Calculations on the (1 0 0) facet of PtPdGeSi [No. 31] (3.6-Å-thick slab) with PBE+SOC yield a density of electronic states g(E) within roughly 0.2 eV on either side of the Fermi level of 0.567 states/eV per atom.
Calculations on the (100) surface of MoAs2 [C2/m] (11.9 Å film) with r²SCAN yield a density of electronic states g(E) within roughly 0.2 eV on either side of the Fermi level of 0.536 states/eV per atom.
With r²SCAN, we obtain for the (0 1 0) facet of NbW2Mo2 [No. 8] (4.5-Å-thick slab) a density of electronic states g(E) within roughly 0.2 eV on either side of the Fermi level of 1.088 states/eV per atom.
Calculations on the (110) surface of NbTaC2 [P4/mmm] (9.0 Å film) with PBEsol yield a density of electronic states g(E) within roughly 0.2 eV on either side of the Fermi level of 0.418 states/eV per atom.
Calculations on GeSi2C2Sn [No. 8] with optB86b-vdW yield a density of electronic states g(E) within roughly 0.2 eV on either side of the Fermi level of 0.074 states/eV per atom.
With PBEsol, we obtain for the (0 1 0) facet of PtCu2 [No. 11] (6.8-Å-thick slab) a density of electronic states g(E) within roughly 0.2 eV on either side of the Fermi level of 0.503 states/eV per atom.
With r²SCAN, we obtain for the (0 0 1) facet of S-phase MgCuAl2 (7.1-Å-thick slab) a density of electronic states g(E) within roughly 0.2 eV on either side of the Fermi level of 0.488 states/eV per atom.
Calculations on the (11-20) surface of NiFe [P-6m2] (8.6 Å film) with PBEsol (remark: doubtful) yield a density of electronic states g(E) within roughly 0.2 eV on either side of the Fermi level of 0.949 states/eV per atom and an electron spin polarization in an energy window around EF of -69.62 %.